With DFT-HSE06, we obtain for a pair made of a Nb-for-Hf substitution and an Al-for-Hf substitution in monoclinic HfO2 (charge -1, spin 1/2, about C1 symmetry, nucleus: Hf with 7 O at 2.03 to 2.25 Å, 3.38 Å from the atom with the most spin) (remark: hardly checked against measurements for such a metal; the isotropic part lacks core polarization) a ¹⁷⁷Hf isotropic hyperfine parameter a_iso of 21.3 MHz and an axial part (A∥ − A_iso)/2 of the ¹⁷⁷Hf hyperfine tensor of 0.49 MHz.
Calculations on a Se-for-O substitution in m-ZrO2 (O site surrounded by 3 Zr atoms averaging 2.09 Å away, m_tot(q = +1) = 1 μB, m_tot(q = 0) = 0 μB) with HISS (remark: it has rearranged away from the named sites; one charge is never the lowest (negative U); the host also self-traps holes; such values missed their lab check) yield an emission linewidth at 0 K for hole capture by the 0 charge state of 0.47 eV.
Calculations on CHC(O)O adsorbed on Pt(111) with rev-vdW-DF2 yield a net atoms-in-molecules (AIM) charge of the adsorbate of -0.49 e, a ΔWF on adsorption, 1.29 nm² per adsorbate of 0.58 eV and a highest harmonic wavenumber of the adsorbate of 2972 cm^-1.
Calculations on the band of the O-H stretch of weakly hydrogen-bonded OH bonded to Si (one mode per cell) at the reacting site before the step Hf-O-H* + SiMe3(NMe2) → Hf-O-SiMe3* + HNMe2 (earlier: HfCl4 binds at O-H and loses Cl as HCl, then H2O replaces the grafted group's Cl with OH, releasing HCl (three times)) on Q³ α-cristobalite SiO2(101) surface (4.9 SiOH nm⁻²) (lateral cell size 1.6 nm²) with DFT-PBEsol (remark: such values missed their lab check in r2SCAN+rVV10) yield a harmonic vibrational frequency of 3479 cm^-1.
With DFT-r2SCAN, we obtain for Pt diffusing interstitially in orthorhombic TiSi [Pnma] (cell edges ordered b < c < a) a Q_B(Pt, TS) from Bader charge analysis of -1.88 e, a μ(Pt) at the transition state of 0 Bohr magnetons, a saddle-point relaxation volume of 27.3 Å³, a minimum Pt-Si distance at the transition state of 2.22 Å and a minimum Pt-Ti distance at the transition state of 2.23 Å.
Calculations on the aqueous cleavage of the Hf-O bond of Hf(OSiH3)2(OH)-OSiH3 (a cluster model of a silicate of Hf) by HF2⁻ (3 further explicit waters, etchant at 1 mol/L, a path on which the metal first binds the new group) with PBE0-D3(BJ)/SMD//B3LYP-D4 (remark: this method missed its lab check; the change with temperature is unreliable; the metal has fewer neighbors than in many solids, so may react far more easily than its film; the metal may hold too few waters; ωB97M-V's barriers on metals are below measured ones; forms with a further bridge, which can be much lower, were left out) yield a log10(k_Eyring/s⁻¹) per bond at 80 °C with 1 mol/L etchant of 4.2.
Calculations on an isolated Fe adatom on the bare InP(110) surface with r²SCAN+rVV10 (remark: this method missed its lab check on barriers; the adatom is metastable, as it's lower once it enters or rearranges the surface; it may sink or react before it hops; it lies within the top layers, so is no ordinary adatom; functionals disagree on its spin) yield an E_d (hopping, easiest direction) of 0.337 eV and an E_d (hopping, second easiest direction) of 1.045 eV.
Calculations on a Co-for-Al substitution in zinc-blende AlSb (1 × 10^20 defects per cm^3, each with charge -1 and 3 unpaired electrons, no phonon scattering by free carriers) with PBEsol (partly with r²SCAN force constants) + T-matrix and Boltzmann transport (remark: the same calculation in r2SCAN missed its lab check on dopants that give free carriers; the defect's scattering is probably a little low; leaves out scattering by the defect's spin or reorientation) yield a lattice thermal conductivity κ_L at 300 K including only the force-constant perturbation of the defect of 34.4 W/m·K.
Calculations on N replacing O, plus added H, near the interface of an amorphous SiO2 layer on amorphous InGaZnO4 (6.5 Å into the a-InGaZnO4 from interface 1) with HISS (remark: one site in one model; a metastable level in HSE06; the glass itself may hold the carrier; the passivant doesn't stay bonded at the defect; includes a wider rearrangement of the stack; an unsure charge correction; the same calculation in HSE06 missed its lab check) yield a thermodynamic transition level ε(+4/+3) relative to the valence band maximum of amorphous InGaZnO4 of 2.94 eV and a thermodynamic transition level ε(+3/+2) relative to the valence band maximum of amorphous InGaZnO4 of 2.93 eV.
Calculations on V_O with added N near the a-HfO2/a-In2O3 interface (0.0 Å into the a-HfO2 from interface 1) with DFT-HSE06 (remark: one site in one model; the defect moves or rebonds away from this site; includes a wider rearrangement of the stack; this method missed its lab check) yield a thermodynamic transition level ε(+4/+3) relative to the valence band maximum of amorphous In2O3 of 1.73 eV.
Calculations on the vapor-phase conversion of SiH(CH3)3 and CH3 into Si(CH3)3 and CH4 by an abstraction mechanism with PW6B95-D3(BJ)//ωB97X-D3(BJ) (remark: the same calculation in ωB97M-V missed its lab check on activation energies) yield a Δ‡H at 298 K (doublet PES, referenced to separated reactants) of 25.3 kJ mol⁻¹.
Calculations on a C atom (in C10H29N5Ta; bonded to 2 H and N, and to Si of the surface) of reacted Ta(NMe2)5 (split into C8H23N4Ta (on N and Si), H (on N) and C2H6N (on Si)) on adsorbate-free β-Si3N4(0001) (adsorption density 0.67 nm⁻²) with HSE06 ΔSCF on r²SCAN+rVV10 geometries (remark: not checked against measurements; the surface is metastable, as it has a lower form; other products may be lower) yield a C 1s BE shift, ref. C bonded to 3 H and N in gaseous Ta(NMe2)5 of -0.39 eV.
With HISS, we obtain for interstitial hydrogen in amorphous indium gallium zinc oxide (In:Ga:Zn = 1:4:1) (sample #3 (174 atoms), Fermi level at the CBM, relative to ½H2) (remark: a learned potential made the glass; not checked against measurements) a site-minimum formation energy, charge +1 of -0.08 eV.
Calculations on the etch step (*Si)2(*SiCl)SnCl → the surface without it + SnCl2(g) (SnCl2 leaving, with its neighbour's Cl; Sn in place of the reacting Si atom) on dimerized Si(100)-(2×1) with one terminal Si-Cl bond per dimer atom (periodic slab with a lateral area of 1.18 nm²) with r²SCAN+rVV10 (remark: a structure isn't fully relaxed; the saddle may be that of another motion) yield a zero point correction to the reaction barrier of -0.11 eV.
With ωB97M-V/SMD//B3LYP-D4 with no outer waters, we obtain for [Ge(C6H5O)(OH)4]⁻ dissolved in water (trigonal bipyramidal, singlet, ligand bound by 1 phenolic O; ligand, in any protonation state: phenolate) an IAO charge on Ge of 1.70 e, an intrinsic atomic orbital charge on the phenolate ligand of -0.63 e, an IAO charge per coordinated OH group (avg.) of -0.52 e and a maximum hydrogen IAO charge of 0.398 e.
With r²SCAN + one-dimensional multiphonon theory with HSE06 coupling, we obtain for an Ag-for-Sn substitution in rutile SnO2 (N↑ − N↓ equivalent to 2 μB at q = -1 and 1 μB at q = -2) (remark: one charge would lose its carrier to a band; other routes probably dominate; such values missed their lab check badly, and real capture can be far faster) a direct multiphonon-emission cross section for valence-band hole capture at 300 K, q = -2 of 2.5e-23 cm².
Calculations on V_O near the orthorhombic HfO2(100)/amorphous SiO2 interface (1.9 Å into the amorphous SiO2 from interface 1, total charge 0, reaction: Si-Si + H2 → Si-H + H-Si) with DFT-HSE06 (remark: one path at one site in one model; may include a change elsewhere in the stack; not checked against measurements) yield an initial-state energy relative to the isolated neutral site and gas-phase H2 of 0.23 eV and an E_TS relative to neutral site + H2(g) of 2.64 eV.
With PBEsol ΔSCF on r²SCAN+rVV10 geometries, we obtain for an N atom (bonded to 2 H and N, and to Al of the surface) of intact adsorbed N2H4 on clean Al(111) (adsorption density 0.91 nm⁻²) (remark: not checked against measurements) a work-function-corrected N 1s BE shift (adsorbate-free surface Φ added) relative to N bonded to 2 H and N in gas-phase N2H4 of -0.71 eV.
Calculations on the removal of one surface atom as SiO(g) on initially bare 4H-SiC(11-20), after adsorbing 22.4 O per nm² (1.07 nm² cell) with rev-vdW-DF2//r²SCAN+rVV10 (remark: not checked against measurements; a lower structure may exist; a rebuilt layer, which a real surface needn't reach; an upper bound) yield a lowest-energy removal cost among the sites examined, any ligands taken off the surface of 6.55 eV.
With PBEsol ΔSCF on r²SCAN geometries, we obtain for a pair made of a Ge-site vacancy and a Hf-for-Ge substitution in quartz-type GeO2 (charge 0, atom: O with 1 Ge at 1.72 Å and 1 Hf at 2.01 Å, 2.0 Å from the defect) (remark: such values missed their lab check) an E_B(O 1s) − E_B(O 1s, perfect crystal) of -1.12 eV.
With PBEsol on rescaled r²SCAN geometries, we obtain for a freestanding NW (wire axis ∥ [100], D = 1.52 nm) of cubic OsSi [Pm-3m] (modeled as a periodic Os21Si21 cell of 42 atoms) (remark: this method missed its lab check on elements' work functions) a work function of 4.80 eV.
Calculations on a Si dangling bond (backed by two Si and one Ge, a model of the Pb1 centre) near the interface of SiO2 on Si0.75Ge0.25(001) strained to Si (1.0 Å into the Si0.75Ge0.25 from interface 1, total charge 0, reaction: Si• + H2S → Si-SH + H) with r²SCAN + harmonic transition-state theory (remark: one path at one site in one model; an end point may not be fully relaxed; only H's modes are counted; no tunnelling; not checked against measurements) yield a ratio of forward rate constants for H and D, k_f(H)/k_f(D), at 125 °C of 4.8 and a ratio of forward rate constants for H and D, k_f(H)/k_f(D), at 400 °C of 2.5.
With ωB97M-V/SMD//B3LYP-D4, we obtain for the aqueous oxidation of the Ge-H bond of GeH2(GeH3)-H (a cluster model of germanium) by H2SO5 (3 further explicit waters, etchant at 1 mol/L, its parts already together, one-step oxidation) (remark: this method missed its lab check; probably too high, as this functional overestimates saddles with a long O-O bond) a Gibbs free energy of activation from the separated reactants, Ge–O and H–O forming, Ge–H and O–O breaking, H transferred, T = 25 °C of 125.2 kJ mol⁻¹.
With HSE06-D3(BJ) on r²SCAN+rVV10 geometries, we obtain for a vertically stacked bilayer of SnSSe over GaSe (SnSSe ordered Se-Sn-S from below) in AbbA AcB stacking (stacking listed bottom to top, anions in uppercase, layers strained to a common in-plane lattice constant) (remark: not checked against measurements) an out-of-plane potential difference (top minus bottom, in vacuum) of -339.3 mV.